Relaxed structures from a DFT study of these cases:
- an O vacancy with added F near the interface of SiO2 on 4H-SiC(11-20)
- an O vacancy near the interface of SiO2 on 4H-SiC(11-20)

They can include metastable forms and reference structures, such as a clean host or a free molecule. Learned potentials proposed many of the starting structures, and made any amorphous part.

A periodic cell (C80FH4O57Si106, charge -1), relaxed in r2SCAN:
248
Lattice="10.6618 0 0 0 10.0772 0 0.455 0.5969 26.1351" pbc="T T T"
C 8.105 2.12 0.545
Si 2.811 0.164 0.63
C 2.829 2.087 0.603
C 6.424 9.528 0.644
Si 8.123 0.228 0.748
Si 4.594 5.196 0.703
C 4.553 7.088 0.651
C 10.047 7.24 0.741
Si 6.349 7.635 0.671
Si 1.03 2.652 0.793
Si 6.34 2.751 0.762
C 0.949 4.546 0.799
C 6.361 4.621 0.79
Si 9.937 5.37 0.801
C 1.093 9.532 0.775
Si 1.165 7.687 0.892
Si 9.023 2.747 2.141
Si 0.128 0.189 2.233
Si 5.458 0.166 2.171
Si 3.707 2.684 2.187
C 3.698 4.568 2.237
C 7.274 7.123 2.234
Si 3.723 7.725 2.242
Si 9.052 7.787 2.23
C 3.685 9.63 2.204
C 0.121 2.073 2.281
C 5.469 2.057 2.261
C 9.036 4.637 2.286
Si 1.926 5.181 2.292
Si 7.257 5.239 2.292
C 9.02 9.673 2.261
C 1.986 7.05 2.378
Si 2.805 0.183 3.747
C 2.798 2.076 3.746
C 8.136 2.105 3.732
C 6.361 9.633 3.739
Si 8.131 0.211 3.772
Si 1.016 2.698 3.801
Si 6.355 2.7 3.78
C 1.025 4.579 3.826
C 6.356 4.589 3.809
Si 4.586 5.215 3.775
Si 9.916 5.231 3.812
C 4.615 7.115 3.775
C 9.92 7.131 3.791
Si 1.039 7.736 3.824
Si 6.384 7.748 3.764
C 1.032 9.626 3.775
Si 0.135 0.185 5.311
Si 5.466 0.185 5.285
C 0.129 2.077 5.334
C 5.464 2.078 5.318
Si 3.687 2.701 5.291
Si 9.018 2.711 5.295
C 3.692 4.591 5.317
C 9.022 4.598 5.339
Si 1.918 5.221 5.34
Si 7.246 5.226 5.33
C 7.256 7.122 5.314
Si 3.702 7.741 5.304
Si 9.027 7.751 5.316
C 3.691 9.63 5.296
C 9.016 9.642 5.314
C 1.925 7.116 5.353
Si 2.798 0.186 6.834
Si 8.127 0.191 6.844
C 2.795 2.08 6.836
C 8.125 2.085 6.843
C 4.586 7.119 6.842
Si 6.36 7.746 6.839
C 6.351 9.634 6.835
Si 1.017 2.705 6.865
Si 6.348 2.705 6.853
C 1.024 4.593 6.876
C 6.354 4.594 6.865
Si 4.58 5.224 6.851
Si 9.911 5.228 6.864
C 9.916 7.124 6.858
Si 1.03 7.746 6.868
C 1.021 9.634 6.856
Si 10.788 0.191 8.391
C 5.456 2.082 8.393
C 10.785 2.084 8.41
Si 3.678 2.704 8.374
Si 9.01 2.709 8.387
C 3.688 4.593 8.391
C 9.02 4.597 8.396
Si 1.914 5.226 8.405
Si 7.244 5.227 8.392
C 1.918 7.122 8.401
C 7.249 7.122 8.376
Si 3.693 7.744 8.371
Si 9.024 7.748 8.386
C 3.682 9.632 8.377
C 9.012 9.637 8.386
Si 5.458 10.265 8.373
C 2.782 2.078 9.905
C 8.114 2.085 9.929
Si 6.339 2.707 9.936
C 1.025 4.596 9.946
C 6.355 4.595 9.931
Si 4.58 5.223 9.925
Si 9.912 5.228 9.925
C 4.587 7.117 9.895
C 9.919 7.124 9.921
Si 1.028 7.749 9.93
Si 6.362 7.748 9.903
C 1.007 9.642 9.934
C 6.341 9.637 9.913
Si 2.785 10.263 9.913
Si 8.118 10.267 9.919
Si 1.008 2.709 9.954
Si 3.66 2.701 11.436
C 7.275 7.124 11.426
Si 3.696 7.734 11.42
Si 5.435 10.274 11.445
C 5.437 2.088 11.479
C 10.765 2.101 11.518
Si 8.995 2.712 11.469
C 3.689 4.583 11.462
C 9.028 4.599 11.458
Si 1.923 5.23 11.48
Si 7.251 5.228 11.459
C 1.922 7.124 11.458
Si 9.044 7.755 11.456
C 3.669 9.625 11.451
C 8.999 9.642 11.456
Si 10.773 10.278 11.476
C 2.725 2.059 12.916
C 4.641 7.058 12.886
Si 6.375 7.761 12.928
C 8.077 2.069 13.003
Si 6.323 2.713 13.036
C 6.37 4.593 13.012
Si 4.589 5.182 13.007
Si 9.942 5.25 12.975
C 9.946 7.133 13
Si 1.063 7.764 13.008
C 0.986 9.641 13.011
C 6.295 9.653 12.972
Si 8.074 10.248 12.989
Si 2.749 10.257 12.984
Si 1.007 2.745 13.074
C 1.073 4.641 13.052
Si 3.556 2.624 14.442
Si 3.84 7.706 14.378
Si 8.963 2.749 14.461
C 9.025 4.628 14.482
Si 7.276 5.322 14.488
C 2.063 7.225 14.521
C 7.253 7.181 14.459
Si 9.011 7.719 14.525
C 3.701 9.546 14.465
C 8.977 9.575 14.47
Si 10.688 10.233 14.522
C 5.341 2.07 14.556
C 10.709 2.053 14.607
C 3.716 4.524 14.598
Si 1.982 5.348 14.604
Si 5.425 10.255 14.553
H 8.484 9.949 15.376
H 2.858 2.105 15.634
O 4.748 7.29 15.703
O 6.428 5.026 15.849
O 0.947 5.066 15.825
O 9.687 6.935 15.846
O 3.047 9.497 15.795
O 6.183 9.506 15.795
O 5.459 2.71 15.877
Si 10 5.324 15.925
Si 6.283 7.86 15.903
O 0.551 9.472 15.868
O 0.317 2.434 16.022
O 8.434 2.356 15.979
Si 4.983 4.306 16.007
Si 1.778 8.415 15.96
Si 9.66 2.807 16.981
O 9.588 4.434 17.228
O 6.986 7.535 17.296
O 1.664 7.575 17.316
O 4.377 4.641 17.448
O 9.639 2.067 18.379
Si 1.71 7.716 18.931
Si 7.047 7.968 18.861
Si 4.5 4.206 19
O 5.852 9.049 19.103
O 3.738 2.811 19.175
O 3.281 8.007 19.192
O 8.557 8.472 19.161
O 0.567 8.787 19.326
O 6.04 4.016 19.388
O 3.755 10.408 19.58
O 6.577 6.683 19.702
O 1.411 6.348 19.755
Si 4.404 8.977 19.827
Si 9.291 1.972 19.963
O 3.78 5.272 19.953
Si 9.803 8.972 20.108
Si 3.28 1.689 20.221
O 1.679 1.792 20.349
O 7.777 2.392 20.271
O 9.56 0.465 20.392
Si 6.89 3.654 20.718
O 10.165 3.02 20.824
Si 2.441 5.624 20.787
O 7.671 4.97 21.238
Si 6.893 6.402 21.281
Si 1.002 2.85 21.363
O 1.743 4.288 21.359
O 4.545 8.589 21.388
O 9.952 8.266 21.532
O 3.82 1.809 21.732
O 7.626 7.702 21.778
O 5.922 3.252 21.925
O 2.906 6.588 22.011
O 5.507 6.242 22.137
Si 4.321 7.318 22.37
Si 5.05 2.163 22.704
Si 8.91 8.133 22.824
O 1.075 2.236 22.866
O 5.92 0.856 23.017
O 8.04 9.457 23.34
F 8.733 6.608 23.492
O 8.082 1.977 23.949
O 4.351 7.868 23.892
O 10.203 8.388 23.939
Si 7.221 0.586 23.957
O 10.043 3.725 24.046
O 4.49 2.812 24.067
Si 0.866 3.116 24.2
O 2.221 4.027 24.37
O 7.591 4.505 24.464
Si 8.645 3.26 24.751
Si 3.642 3.653 25.132
Si 7.826 5.812 25.44
Si 3.952 8.349 25.37
Si 10.325 9.014 25.369
O 6.471 10.492 25.428
O 4.336 5.08 25.527
O 7.467 7.433 25.499
O 1.009 9.972 25.549
O 3.867 9.989 25.488
O 9.2 10.163 25.591
O 0.76 2.462 25.68
O 9.408 5.587 25.727
O 2.472 7.742 25.724
H 6.012 2.885 25.753
H 1.925 5.534 26.058

A periodic cell (C80FH4O57Si106, charge -1), relaxed in r2SCAN:
248
Lattice="10.6618 0 0 0 10.0772 0 0.455 0.5969 26.1351" pbc="T T T"
C 8.088 2.102 0.515
Si 2.788 0.144 0.61
C 2.81 2.065 0.576
C 6.404 9.508 0.608
Si 8.105 0.2 0.702
Si 4.557 5.175 0.703
C 4.535 7.066 0.65
C 10.032 7.212 0.724
Si 6.326 7.612 0.651
C 1.067 9.503 0.745
Si 1.006 2.623 0.751
Si 6.316 2.714 0.754
C 0.918 4.521 0.77
C 6.324 4.586 0.802
Si 9.906 5.343 0.77
Si 1.157 7.66 0.875
Si 9.006 2.72 2.124
Si 5.434 0.141 2.152
Si 0.11 0.164 2.213
C 5.448 2.03 2.248
Si 3.682 2.659 2.173
C 3.67 4.544 2.23
C 7.254 7.1 2.214
Si 3.704 7.703 2.238
Si 9.032 7.763 2.219
C 3.659 9.608 2.188
C 8.998 9.65 2.223
C 0.106 2.048 2.252
C 9.013 4.613 2.258
Si 1.896 5.155 2.277
Si 7.234 5.215 2.295
C 1.965 7.026 2.363
Si 2.787 0.16 3.74
C 2.78 2.053 3.733
C 8.12 2.082 3.714
C 6.342 9.61 3.719
Si 8.114 0.188 3.751
Si 0.998 2.673 3.785
Si 6.337 2.676 3.773
C 1.003 4.556 3.811
C 6.335 4.566 3.805
Si 4.563 5.192 3.772
Si 9.895 5.207 3.797
C 4.596 7.093 3.769
C 9.9 7.109 3.775
Si 1.021 7.713 3.816
Si 6.364 7.725 3.757
C 1.013 9.603 3.757
Si 0.12 0.163 5.304
Si 5.451 0.162 5.28
C 0.115 2.055 5.321
C 5.45 2.056 5.31
Si 3.671 2.678 5.287
Si 9.003 2.689 5.287
C 3.674 4.569 5.312
C 9.005 4.576 5.326
Si 1.898 5.198 5.334
Si 7.228 5.203 5.33
C 1.907 7.095 5.344
C 7.238 7.1 5.306
Si 3.686 7.719 5.304
Si 9.01 7.729 5.311
C 3.674 9.608 5.288
C 8.999 9.621 5.296
Si 2.786 0.164 6.835
Si 8.115 0.17 6.839
C 2.783 2.06 6.831
C 8.114 2.064 6.834
C 4.57 7.098 6.84
Si 6.346 7.725 6.842
C 1.007 9.614 6.848
C 6.338 9.613 6.829
Si 1.004 2.683 6.861
Si 6.335 2.684 6.852
C 1.01 4.573 6.87
C 6.34 4.574 6.863
Si 4.564 5.203 6.853
Si 9.896 5.207 6.86
C 9.899 7.104 6.851
Si 1.015 7.724 6.869
C 5.447 2.063 8.392
C 10.776 2.065 8.405
Si 3.668 2.684 8.377
Si 9 2.689 8.387
C 3.677 4.574 8.391
C 9.008 4.578 8.393
Si 1.901 5.206 8.408
Si 7.232 5.207 8.398
C 1.904 7.103 8.403
C 7.236 7.103 8.381
Si 3.681 7.724 8.379
Si 9.011 7.729 8.39
C 3.671 9.613 8.376
C 9.001 9.618 8.38
Si 5.448 10.244 8.378
Si 10.779 10.248 8.393
C 2.775 2.06 9.906
C 8.107 2.067 9.926
Si 6.331 2.688 9.942
C 1.016 4.579 9.948
C 6.346 4.577 9.937
Si 4.569 5.205 9.934
Si 9.902 5.211 9.93
C 4.576 7.099 9.904
C 9.907 7.106 9.925
Si 1.018 7.731 9.944
Si 6.352 7.728 9.921
C 1 9.623 9.935
C 6.333 9.619 9.918
Si 2.779 10.243 9.922
Si 8.111 10.248 9.924
Si 1 2.691 9.957
Si 3.654 2.684 11.444
C 7.264 7.108 11.449
Si 3.689 7.716 11.44
C 5.432 2.07 11.484
C 10.761 2.085 11.517
Si 8.99 2.695 11.471
C 3.682 4.566 11.469
C 9.021 4.583 11.462
Si 1.915 5.215 11.493
Si 7.242 5.211 11.474
C 1.913 7.109 11.475
Si 9.037 7.738 11.472
C 3.665 9.607 11.457
C 8.994 9.625 11.459
Si 5.431 10.254 11.463
Si 10.771 10.261 11.486
C 2.722 2.042 12.921
C 4.629 7.043 12.91
C 8.072 2.053 13
Si 6.317 2.693 13.047
C 6.363 4.576 13.026
Si 4.581 5.166 13.022
Si 9.936 5.238 12.986
C 9.937 7.121 13.014
Si 6.366 7.742 12.968
Si 1.061 7.75 13.047
C 0.985 9.626 13.017
C 6.296 9.634 12.991
Si 2.75 10.238 12.999
Si 8.075 10.231 13.001
Si 1.004 2.733 13.078
C 1.068 4.63 13.063
Si 3.828 7.691 14.415
Si 3.553 2.601 14.451
Si 8.961 2.738 14.453
C 9.022 4.618 14.489
Si 7.271 5.306 14.512
C 7.243 7.166 14.513
Si 9.004 7.708 14.548
C 3.705 9.534 14.483
C 8.98 9.564 14.481
Si 10.696 10.217 14.538
C 5.341 2.043 14.57
C 10.705 2.041 14.599
C 3.709 4.503 14.605
Si 1.979 5.345 14.629
C 2.054 7.221 14.573
Si 5.433 10.224 14.585
H 8.487 9.941 15.386
H 2.85 2.083 15.639
O 4.738 7.262 15.732
O 0.94 5.053 15.843
O 3.065 9.514 15.806
O 6.183 9.468 15.836
O 5.454 2.692 15.884
O 6.417 5.004 15.869
Si 9.999 5.322 15.94
O 9.681 6.928 15.865
O 0.568 9.477 15.879
O 8.425 2.342 15.966
O 0.311 2.439 16.006
Si 4.969 4.284 16.016
Si 6.265 7.821 15.993
Si 1.802 8.426 16.072
Si 9.652 2.807 16.96
O 9.566 4.427 17.228
O 6.883 7.471 17.445
O 4.339 4.591 17.452
O 1.776 7.69 17.458
O 9.64 2.068 18.353
Si 7.052 8.142 18.934
Si 4.54 4.19 19.004
O 10.903 8.666 18.981
O 8.386 9.023 19.009
O 3.44 7.807 19.134
O 5.775 9.081 19.146
O 4.059 2.678 19.213
Si 1.725 7.888 19.178
O 6.116 4.256 19.352
O 3.596 10.326 19.55
O 1.401 6.394 19.827
Si 4.322 8.926 19.838
Si 9.313 2.064 19.936
Si 9.729 9.166 19.918
O 3.72 5.133 19.985
O 7.142 7.065 20.14
Si 3.286 1.659 20.18
O 1.718 2.032 20.208
O 7.761 2.395 20.202
O 9.75 0.621 20.446
F 1.863 8.736 20.643
Si 6.872 3.657 20.653
O 10.152 3.165 20.762
Si 2.434 5.657 20.812
Si 0.989 2.956 21.311
O 7.728 4.845 21.319
O 9.636 8.37 21.328
O 4.596 8.618 21.415
O 1.691 4.387 21.488
Si 7.152 6.329 21.579
O 3.726 1.716 21.739
O 5.804 3.223 21.768
O 3.029 6.532 22.053
O 5.65 6.324 22.185
Si 4.392 7.337 22.368
Si 4.973 2.166 22.633
O 8.091 6.969 22.741
O 1.015 2.245 22.79
Si 8.968 8.327 22.777
O 5.876 0.891 22.986
O 7.975 9.55 23.138
Si 7.17 0.634 23.908
O 8.057 1.999 23.927
O 4.407 7.866 23.907
O 10.117 8.268 23.937
O 4.487 2.852 24.011
O 10.029 3.742 24.039
Si 0.848 3.098 24.146
O 2.199 4.004 24.353
O 7.579 4.538 24.429
Si 8.63 3.279 24.728
Si 3.623 3.642 25.1
Si 3.95 8.333 25.36
Si 10.291 8.962 25.374
O 6.46 10.456 25.379
O 4.311 5.066 25.522
Si 7.756 5.781 25.485
O 7.439 7.405 25.463
O 0.96 9.935 25.515
O 3.857 9.972 25.478
O 9.143 10.099 25.524
O 0.742 2.43 25.631
H 5.996 2.868 25.729
O 9.366 5.635 25.669
O 2.462 7.725 25.701
H 1.899 5.513 26.034

A periodic cell (C80FH4O57Si106, net moment 1 μB), relaxed in r2SCAN:
248
Lattice="10.6618 0 0 0 10.0772 0 0.455 0.5969 26.1351" pbc="T T T"
C 8.099 2.106 0.521
Si 2.798 0.15 0.615
C 2.821 2.071 0.583
C 6.415 9.512 0.612
Si 8.116 0.204 0.706
Si 4.567 5.181 0.708
C 4.546 7.071 0.657
C 10.043 7.217 0.732
Si 6.337 7.617 0.655
Si 1.017 2.629 0.758
Si 6.327 2.718 0.759
C 0.929 4.526 0.777
C 6.334 4.59 0.808
Si 9.917 5.348 0.774
C 1.079 9.508 0.752
Si 1.168 7.665 0.88
Si 9.017 2.725 2.127
Si 5.444 0.146 2.155
Si 0.12 0.169 2.217
Si 3.693 2.664 2.176
C 3.68 4.548 2.237
C 7.264 7.104 2.222
Si 3.713 7.708 2.243
Si 9.041 7.768 2.223
C 3.67 9.612 2.196
C 9.009 9.655 2.229
C 5.458 2.035 2.256
C 0.116 2.053 2.26
C 9.023 4.617 2.265
Si 1.907 5.16 2.281
Si 7.244 5.22 2.298
C 1.976 7.031 2.371
Si 2.797 0.165 3.744
C 2.79 2.058 3.741
C 8.13 2.087 3.722
C 6.352 9.614 3.727
Si 8.123 0.193 3.755
Si 1.008 2.678 3.789
Si 6.347 2.68 3.777
C 1.012 4.56 3.819
C 6.345 4.571 3.812
Si 4.572 5.197 3.776
Si 9.905 5.212 3.8
C 4.605 7.098 3.777
C 9.909 7.113 3.784
Si 1.03 7.718 3.82
Si 6.374 7.73 3.76
C 1.022 9.608 3.765
Si 0.129 0.168 5.306
Si 5.46 0.166 5.283
C 0.124 2.059 5.329
C 5.459 2.06 5.318
Si 3.68 2.683 5.289
Si 9.012 2.693 5.289
C 3.683 4.574 5.32
C 9.014 4.581 5.334
Si 1.908 5.203 5.337
Si 7.237 5.208 5.332
C 7.247 7.105 5.314
Si 3.694 7.724 5.307
Si 9.019 7.734 5.314
C 3.684 9.613 5.297
C 9.009 9.625 5.304
C 1.916 7.099 5.353
Si 2.795 0.169 6.837
Si 8.124 0.174 6.842
C 2.791 2.064 6.839
C 8.122 2.069 6.843
Si 6.354 7.729 6.845
C 6.347 9.617 6.838
Si 1.013 2.689 6.862
Si 6.345 2.688 6.853
C 1.018 4.577 6.879
C 6.348 4.577 6.872
Si 4.573 5.208 6.854
Si 9.905 5.212 6.862
C 4.579 7.103 6.85
C 9.908 7.109 6.861
Si 1.024 7.729 6.872
C 1.016 9.618 6.857
C 5.453 2.066 8.401
C 10.783 2.07 8.414
Si 3.675 2.689 8.377
Si 9.008 2.694 8.387
C 3.685 4.578 8.4
C 9.016 4.582 8.402
Si 1.909 5.212 8.409
Si 7.241 5.213 8.398
C 1.913 7.108 8.412
C 7.245 7.107 8.391
Si 3.69 7.728 8.382
Si 9.021 7.733 8.393
C 3.68 9.617 8.386
C 9.01 9.622 8.39
Si 5.457 10.247 8.38
Si 10.787 10.252 8.395
C 2.78 2.065 9.913
C 8.114 2.07 9.936
Si 6.341 2.693 9.936
C 6.354 4.58 9.946
Si 4.578 5.212 9.933
Si 9.911 5.216 9.932
C 4.585 7.104 9.916
C 9.916 7.11 9.935
Si 1.027 7.736 9.946
Si 6.361 7.73 9.924
C 1.009 9.629 9.944
C 6.343 9.621 9.93
Si 2.787 10.248 9.924
Si 8.12 10.251 9.927
Si 1.005 2.698 9.956
C 1.024 4.584 9.957
Si 3.658 2.693 11.436
Si 3.697 7.721 11.445
C 5.433 2.068 11.49
C 10.765 2.09 11.527
Si 8.995 2.701 11.472
C 3.691 4.573 11.478
C 9.029 4.586 11.474
Si 1.921 5.223 11.493
Si 7.254 5.212 11.472
C 1.923 7.115 11.486
C 7.275 7.107 11.46
Si 9.049 7.74 11.476
C 3.674 9.612 11.472
C 9.004 9.629 11.468
Si 5.44 10.251 11.465
Si 10.779 10.265 11.488
C 2.728 2.05 12.923
C 4.641 7.054 12.927
C 8.07 2.051 13.02
Si 6.326 2.698 13.014
C 6.367 4.571 13.039
Si 4.59 5.172 13.021
Si 9.945 5.245 12.994
C 9.949 7.127 13.026
Si 6.386 7.735 12.977
Si 1.071 7.76 13.047
C 0.994 9.635 13.026
C 6.312 9.629 12.999
Si 2.755 10.249 12.998
Si 8.094 10.229 13.008
Si 1.002 2.744 13.079
C 1.079 4.639 13.072
Si 3.531 2.625 14.444
Si 3.857 7.681 14.441
Si 8.97 2.745 14.469
C 9.036 4.622 14.501
Si 7.289 5.3 14.521
C 7.256 7.158 14.529
C 3.705 9.567 14.52
C 8.992 9.566 14.494
Si 10.707 10.226 14.545
C 5.343 2.025 14.623
C 10.715 2.049 14.604
C 3.721 4.508 14.614
Si 1.985 5.355 14.631
C 2.075 7.245 14.581
Si 9.019 7.709 14.56
Si 5.493 10.194 14.596
H 8.506 9.946 15.401
H 2.87 2.089 15.65
O 4.757 7.26 15.757
O 3.089 9.527 15.809
O 5.502 2.678 15.859
O 6.43 4.972 15.875
O 0.957 5.076 15.851
O 9.699 6.936 15.876
O 0.593 9.503 15.889
O 6.21 9.451 15.859
O 8.44 2.346 15.98
O 0.324 2.456 16.004
Si 4.966 4.302 16.028
Si 10.012 5.329 15.957
Si 6.296 7.801 16.023
Si 1.802 8.435 16.092
Si 9.669 2.809 16.978
O 9.583 4.43 17.239
O 4.337 4.558 17.459
O 6.912 7.44 17.462
O 1.79 7.686 17.462
O 9.665 2.063 18.361
Si 4.55 4.186 19.029
Si 7.081 8.125 18.957
O 10.946 8.692 18.995
O 8.423 8.994 19.004
O 3.458 7.828 19.118
O 5.804 9.07 19.136
O 4.045 2.686 19.236
Si 1.752 7.898 19.206
O 6.13 4.246 19.345
O 3.638 10.332 19.56
O 1.425 6.401 19.837
Si 4.354 8.926 19.843
Si 9.327 2.063 19.948
Si 9.754 9.162 19.931
O 3.747 5.164 19.983
Si 3.293 1.649 20.206
O 1.72 2 20.225
O 7.773 2.394 20.194
O 7.156 7.056 20.161
O 9.751 0.617 20.456
Si 6.883 3.651 20.657
F 1.901 8.734 20.669
O 10.168 3.165 20.767
Si 2.454 5.657 20.824
Si 1.002 2.944 21.32
O 7.739 4.835 21.326
O 9.659 8.361 21.334
O 4.629 8.599 21.412
O 1.722 4.37 21.474
Si 7.17 6.318 21.603
O 3.731 1.709 21.762
O 5.802 3.216 21.756
O 3.047 6.528 22.064
O 5.668 6.314 22.21
Si 4.412 7.331 22.382
Si 4.986 2.164 22.645
O 1.024 2.245 22.801
O 8.116 6.962 22.753
Si 8.988 8.324 22.786
O 5.895 0.892 22.989
O 7.992 9.548 23.139
Si 7.189 0.633 23.913
O 8.073 2 23.931
O 4.42 7.875 23.913
O 10.137 8.271 23.944
O 4.507 2.859 24.02
O 10.041 3.748 24.045
Si 0.857 3.101 24.156
O 2.211 4.004 24.357
O 7.588 4.54 24.435
Si 8.642 3.283 24.732
Si 3.636 3.646 25.105
Si 3.96 8.339 25.366
Si 10.304 8.967 25.381
O 6.473 10.457 25.382
O 4.321 5.071 25.528
Si 7.766 5.784 25.49
O 7.449 7.408 25.469
O 0.972 9.941 25.524
O 3.87 9.979 25.485
O 9.154 10.102 25.529
O 0.751 2.435 25.641
H 6.006 2.869 25.736
O 9.376 5.638 25.676
O 2.474 7.73 25.709
H 1.911 5.518 26.04

A periodic cell (C80FH4O57Si106, charge -1), relaxed in HSE06:
248
Lattice="10.6618 0 0 0 10.0772 0 0.455 0.5969 26.1351" pbc="T T T"
C 8.114 2.105 0.539
Si 2.809 0.142 0.625
C 2.839 2.065 0.589
C 6.426 9.512 0.619
Si 8.129 0.201 0.724
Si 4.583 5.177 0.725
C 4.559 7.066 0.663
C 10.059 7.214 0.741
Si 6.351 7.612 0.669
Si 1.036 2.627 0.764
Si 6.342 2.719 0.774
C 0.946 4.524 0.789
C 6.349 4.589 0.83
Si 9.934 5.346 0.795
C 1.086 9.505 0.753
Si 1.183 7.663 0.893
Si 9.032 2.722 2.141
Si 5.46 0.141 2.163
Si 0.137 0.166 2.224
Si 3.707 2.659 2.184
C 3.696 4.544 2.247
C 7.282 7.103 2.229
Si 3.73 7.705 2.249
Si 9.058 7.766 2.234
C 3.684 9.609 2.2
C 9.025 9.652 2.239
C 5.472 2.03 2.263
C 0.132 2.05 2.263
C 9.039 4.615 2.278
Si 1.923 5.156 2.293
Si 7.262 5.219 2.315
C 1.993 7.027 2.379
Si 2.812 0.163 3.749
C 2.804 2.055 3.742
C 8.145 2.085 3.725
C 6.367 9.613 3.729
Si 8.138 0.192 3.763
Si 1.023 2.676 3.794
Si 6.362 2.678 3.784
C 1.029 4.558 3.824
C 6.361 4.569 3.819
Si 4.589 5.196 3.783
Si 9.923 5.21 3.81
C 4.623 7.096 3.777
C 9.928 7.112 3.786
Si 1.048 7.716 3.826
Si 6.391 7.728 3.768
C 1.039 9.606 3.766
Si 0.145 0.167 5.308
Si 5.475 0.166 5.285
C 0.139 2.058 5.326
C 5.474 2.059 5.316
Si 3.695 2.682 5.291
Si 9.028 2.692 5.293
C 3.7 4.573 5.319
C 9.031 4.58 5.334
Si 1.926 5.202 5.341
Si 7.255 5.207 5.338
C 7.266 7.104 5.312
Si 3.712 7.723 5.309
Si 9.037 7.733 5.317
C 3.7 9.612 5.292
C 9.025 9.624 5.302
C 1.935 7.098 5.351
Si 2.81 0.17 6.836
Si 8.139 0.175 6.841
C 2.806 2.064 6.832
C 8.137 2.069 6.837
C 4.598 7.103 6.842
Si 6.372 7.73 6.844
C 1.032 9.618 6.849
C 6.363 9.618 6.83
Si 1.029 2.688 6.863
Si 6.36 2.689 6.855
C 1.035 4.577 6.873
C 6.365 4.578 6.867
Si 4.591 5.208 6.855
Si 9.923 5.212 6.863
C 9.927 7.109 6.854
Si 1.042 7.73 6.872
C 5.47 2.068 8.39
C 10.799 2.071 8.404
Si 3.692 2.69 8.374
Si 9.024 2.695 8.385
C 3.702 4.58 8.39
C 9.034 4.584 8.392
Si 1.928 5.212 8.407
Si 7.258 5.214 8.398
C 1.932 7.109 8.402
C 7.263 7.109 8.379
Si 3.708 7.73 8.377
Si 9.038 7.735 8.389
C 3.697 9.618 8.373
C 9.026 9.624 8.378
Si 5.472 10.251 8.375
Si 10.803 10.254 8.39
C 2.798 2.067 9.899
C 8.13 2.074 9.92
Si 6.355 2.695 9.936
C 1.041 4.586 9.944
C 6.372 4.584 9.932
Si 4.596 5.212 9.929
Si 9.929 5.218 9.925
C 4.603 7.106 9.898
C 9.935 7.113 9.919
Si 1.045 7.738 9.939
Si 6.378 7.735 9.915
C 1.025 9.63 9.928
C 6.359 9.625 9.911
Si 2.803 10.251 9.915
Si 8.135 10.255 9.917
Si 1.024 2.698 9.952
Si 3.678 2.692 11.433
C 7.292 7.116 11.44
Si 3.715 7.724 11.431
C 3.69 9.615 11.446
C 9.02 9.633 11.447
Si 5.455 10.262 11.45
C 5.454 2.077 11.473
C 10.783 2.092 11.508
Si 9.014 2.702 11.462
C 3.707 4.574 11.46
C 9.046 4.591 11.453
Si 1.941 5.223 11.483
Si 7.268 5.219 11.466
C 1.94 7.117 11.467
Si 9.064 7.746 11.461
Si 10.795 10.269 11.475
C 2.743 2.05 12.905
C 4.657 7.051 12.897
C 8.095 2.061 12.987
Si 6.34 2.701 13.032
C 6.388 4.585 13.013
Si 4.607 5.174 13.01
Si 9.962 5.247 12.972
C 9.966 7.129 13
Si 1.089 7.76 13.035
Si 6.393 7.752 12.955
C 1.01 9.636 13.001
C 6.321 9.643 12.974
Si 2.776 10.247 12.983
Si 8.099 10.24 12.985
Si 1.026 2.741 13.065
C 1.093 4.64 13.051
Si 3.579 2.612 14.43
Si 8.989 2.748 14.437
Si 3.856 7.706 14.398
C 9.046 4.628 14.471
Si 7.295 5.319 14.496
C 7.269 7.178 14.499
Si 9.03 7.718 14.527
C 3.724 9.549 14.47
C 9.004 9.573 14.462
Si 10.719 10.228 14.517
C 5.366 2.057 14.552
C 10.732 2.054 14.588
C 3.735 4.513 14.589
Si 2.006 5.357 14.611
C 2.083 7.235 14.561
Si 5.454 10.236 14.562
H 8.511 9.949 15.366
H 2.884 2.097 15.623
O 4.766 7.284 15.713
O 5.487 2.701 15.845
O 6.437 5.018 15.848
O 0.966 5.071 15.821
O 9.706 6.939 15.841
O 3.087 9.532 15.773
O 6.209 9.485 15.809
Si 10.026 5.337 15.915
O 0.593 9.489 15.853
O 8.462 2.357 15.951
O 0.337 2.459 15.972
Si 4.998 4.287 15.996
Si 6.291 7.841 15.976
Si 1.829 8.448 16.055
Si 9.689 2.829 16.936
O 9.598 4.446 17.203
O 4.373 4.577 17.436
O 6.904 7.506 17.43
O 1.806 7.743 17.454
O 9.69 2.106 18.333
Si 7.065 8.161 18.927
Si 4.561 4.196 18.993
O 10.893 8.651 18.975
O 8.388 9.051 19.017
O 4.096 2.684 19.214
O 3.446 7.824 19.151
Si 1.732 7.912 19.174
O 5.78 9.082 19.15
O 6.128 4.28 19.361
O 3.619 10.345 19.561
O 1.415 6.417 19.82
Si 4.33 8.941 19.848
Si 9.352 2.096 19.912
Si 9.738 9.188 19.913
O 3.719 5.137 19.953
O 7.166 7.079 20.123
Si 3.322 1.679 20.191
O 1.761 2.064 20.226
O 7.802 2.438 20.17
O 9.779 0.649 20.411
Si 6.902 3.68 20.647
F 1.858 8.775 20.621
O 10.188 3.183 20.755
Si 2.453 5.68 20.795
Si 1.018 2.987 21.317
O 7.746 4.873 21.314
O 9.652 8.427 21.341
O 4.603 8.645 21.425
O 1.708 4.422 21.488
Si 7.176 6.358 21.567
O 3.774 1.737 21.744
O 5.858 3.224 21.773
O 3.059 6.548 22.032
O 5.677 6.362 22.178
Si 4.41 7.358 22.369
Si 5.014 2.187 22.644
O 8.115 6.999 22.724
O 1.044 2.285 22.797
Si 8.989 8.354 22.787
O 5.908 0.916 23.022
O 7.995 9.566 23.17
Si 7.199 0.651 23.941
O 4.41 7.867 23.915
O 8.092 2.007 23.966
O 4.515 2.88 24.014
O 10.135 8.284 23.951
O 10.056 3.751 24.07
Si 0.876 3.116 24.163
O 2.227 4.017 24.381
O 7.609 4.541 24.464
Si 8.662 3.287 24.763
Si 3.653 3.648 25.117
Si 3.968 8.332 25.372
Si 10.314 8.966 25.392
O 6.492 10.468 25.41
O 4.34 5.066 25.548
Si 7.784 5.779 25.519
O 7.463 7.398 25.489
O 0.98 9.937 25.545
O 3.88 9.968 25.498
O 9.166 10.099 25.55
O 0.776 2.438 25.642
H 6.022 2.881 25.745
O 9.391 5.632 25.7
O 2.483 7.728 25.721
H 1.924 5.519 26.053
